First-principles data

With scalar-relativistic r²SCAN, we obtain for an isolated neutral Pd–Au atom pair (lowest electronic state found, classical scattering by the repulsive part of the potential, Au striking Pd at rest, by laboratory energy) (remark: not checked against measurements) a nuclear stopping power per unit atomic number density at 285 eV of 705 eV Å², a nuclear stopping power per unit atomic number density at 855 eV of 1390 eV Å², a nuclear stopping power per unit atomic number density at 2851 eV of 2700 eV Å² and a nuclear stopping power per unit atomic number density at 8553 eV of 4590 eV Å².

Calculations on an isolated pair of neutral Mn and Co atoms (lowest electronic state found, classical scattering by the repulsive part of the potential, Mn striking Co at rest, by laboratory energy) with scalar-relativistic r²SCAN (remark: not checked against measurements) yield a nuclear stopping power per unit atomic number density at 193 eV of 283 eV Å², a nuclear stopping power per unit atomic number density at 580 eV of 537 eV Å², a nuclear stopping power per unit atomic number density at 1932 eV of 983 eV Å² and a nuclear stopping power per unit atomic number density at 5797 eV of 1570 eV Å².

With scalar-relativistic r²SCAN, we obtain for an isolated neutral Rh–Cs atom pair (lowest electronic state found, classical scattering by the repulsive part of the potential, Cs striking Rh at rest, by laboratory energy) (remark: not checked against measurements) a nuclear stopping power per unit atomic number density at 229 eV of 592 eV Å², a nuclear stopping power per unit atomic number density at 687 eV of 1190 eV Å², a nuclear stopping power per unit atomic number density at 2292 eV of 2260 eV Å² and a nuclear stopping power per unit atomic number density at 6875 eV of 3680 eV Å².

With scalar-relativistic r²SCAN, we obtain for an isolated neutral H–C atom pair (lowest electronic state found, classical scattering by the repulsive part of the potential, C striking H at rest, by laboratory energy) (remark: not checked against measurements) a nuclear stopping power per unit atomic number density at 1292 eV of 68.9 eV Å², a nuclear stopping power per unit atomic number density at 3875 eV of 70.8 eV Å² and a nuclear stopping power per unit atomic number density at 12916 eV of 51.4 eV Å².

Calculations on an isolated pair of neutral Ne and Pd atoms (lowest electronic state found, classical scattering by the repulsive part of the potential, Ne striking Pd at rest, by laboratory energy) with scalar-relativistic r²SCAN (remark: not checked against measurements) yield a nuclear stopping power per unit atomic number density at 119 eV of 102 eV Å², a nuclear stopping power per unit atomic number density at 357 eV of 180 eV Å², a nuclear stopping power per unit atomic number density at 1190 eV of 300 eV Å² and a nuclear stopping power per unit atomic number density at 3569 eV of 424 eV Å².

Calculations on an isolated pair of neutral Hg and Pb atoms (lowest electronic state found, classical scattering by the repulsive part of the potential, Pb striking Hg at rest, by laboratory energy) with scalar-relativistic r²SCAN (remark: not checked against measurements) yield a nuclear stopping power per unit atomic number density at 203 eV of 642 eV Å², a nuclear stopping power per unit atomic number density at 610 eV of 1290 eV Å², a nuclear stopping power per unit atomic number density at 2033 eV of 2520 eV Å² and a nuclear stopping power per unit atomic number density at 6099 eV of 4350 eV Å².

Calculations on an isolated neutral Te–Re atom pair (lowest electronic state found, classical scattering by the repulsive part of the potential, Re striking Te at rest, by laboratory energy) with scalar-relativistic r²SCAN (remark: not checked against measurements) yield a nuclear stopping power per unit atomic number density at 246 eV of 682 eV Å², a nuclear stopping power per unit atomic number density at 738 eV of 1330 eV Å², a nuclear stopping power per unit atomic number density at 2459 eV of 2540 eV Å² and a nuclear stopping power per unit atomic number density at 7378 eV of 4280 eV Å².

With scalar-relativistic r²SCAN, we obtain for an isolated neutral Ar–Lu atom pair (lowest electronic state found, classical scattering by the repulsive part of the potential, Ar striking Lu at rest, by laboratory energy) (remark: not checked against measurements) a nuclear stopping power per unit atomic number density at 123 eV of 160 eV Å², a nuclear stopping power per unit atomic number density at 368 eV of 287 eV Å², a nuclear stopping power per unit atomic number density at 1228 eV of 506 eV Å² and a nuclear stopping power per unit atomic number density at 3685 eV of 788 eV Å².

Calculations on an isolated pair of neutral Mn and Sb atoms (lowest electronic state found, classical scattering by the repulsive part of the potential, Sb striking Mn at rest, by laboratory energy) with scalar-relativistic r²SCAN (remark: not checked against measurements) yield a nuclear stopping power per unit atomic number density at 322 eV of 627 eV Å², a nuclear stopping power per unit atomic number density at 965 eV of 1160 eV Å², a nuclear stopping power per unit atomic number density at 3216 eV of 2030 eV Å² and a nuclear stopping power per unit atomic number density at 9649 eV of 3210 eV Å².

With scalar-relativistic r²SCAN, we obtain for an isolated neutral As–Ta atom pair (lowest electronic state found, classical scattering by the repulsive part of the potential, As striking Ta at rest, by laboratory energy) (remark: not checked against measurements) a nuclear stopping power per unit atomic number density at 141 eV of 273 eV Å², a nuclear stopping power per unit atomic number density at 424 eV of 525 eV Å², a nuclear stopping power per unit atomic number density at 1414 eV of 986 eV Å² and a nuclear stopping power per unit atomic number density at 4242 eV of 1660 eV Å².

Calculations on an isolated pair of neutral Ge and Br atoms (lowest electronic state found, classical scattering by the repulsive part of the potential, Ge striking Br at rest, by laboratory energy) with scalar-relativistic r²SCAN (remark: not checked against measurements) yield a nuclear stopping power per unit atomic number density at 191 eV of 388 eV Å², a nuclear stopping power per unit atomic number density at 573 eV of 714 eV Å², a nuclear stopping power per unit atomic number density at 1909 eV of 1320 eV Å² and a nuclear stopping power per unit atomic number density at 5727 eV of 2060 eV Å².

Calculations on an isolated neutral Ar–Sc atom pair (lowest electronic state found, classical scattering by the repulsive part of the potential, Sc striking Ar at rest, by laboratory energy) with scalar-relativistic r²SCAN (remark: not checked against measurements) yield a nuclear stopping power per unit atomic number density at 213 eV of 379 eV Å², a nuclear stopping power per unit atomic number density at 638 eV of 636 eV Å², a nuclear stopping power per unit atomic number density at 2125 eV of 993 eV Å² and a nuclear stopping power per unit atomic number density at 6376 eV of 1310 eV Å².

With scalar-relativistic r²SCAN, we obtain for an isolated neutral P–Fe atom pair (lowest electronic state found, classical scattering by the repulsive part of the potential, P striking Fe at rest, by laboratory energy) (remark: not checked against measurements) a nuclear stopping power per unit atomic number density at 155 eV of 206 eV Å², a nuclear stopping power per unit atomic number density at 466 eV of 377 eV Å², a nuclear stopping power per unit atomic number density at 1555 eV of 624 eV Å² and a nuclear stopping power per unit atomic number density at 4664 eV of 861 eV Å².

With scalar-relativistic r²SCAN, we obtain for an isolated neutral Fe–Tc atom pair (lowest electronic state found, classical scattering by the repulsive part of the potential, Fe striking Tc at rest, by laboratory energy) (remark: not checked against measurements) a nuclear stopping power per unit atomic number density at 157 eV of 258 eV Å², a nuclear stopping power per unit atomic number density at 471 eV of 509 eV Å², a nuclear stopping power per unit atomic number density at 1570 eV of 984 eV Å² and a nuclear stopping power per unit atomic number density at 4711 eV of 1570 eV Å².

With scalar-relativistic r²SCAN, we obtain for an isolated pair of neutral V and Se atoms (lowest electronic state found, classical scattering by the repulsive part of the potential, V striking Se at rest, by laboratory energy) (remark: not checked against measurements) a nuclear stopping power per unit atomic number density at 165 eV of 301 eV Å², a nuclear stopping power per unit atomic number density at 494 eV of 554 eV Å², a nuclear stopping power per unit atomic number density at 1645 eV of 932 eV Å² and a nuclear stopping power per unit atomic number density at 4935 eV of 1390 eV Å².

Calculations on an isolated neutral Cl–Pb atom pair (lowest electronic state found, classical scattering by the repulsive part of the potential, Pb striking Cl at rest, by laboratory energy) with scalar-relativistic r²SCAN (remark: not checked against measurements) yield a nuclear stopping power per unit atomic number density at 684 eV of 799 eV Å², a nuclear stopping power per unit atomic number density at 2053 eV of 1460 eV Å², a nuclear stopping power per unit atomic number density at 6845 eV of 2610 eV Å² and a nuclear stopping power per unit atomic number density at 20535 eV of 3990 eV Å².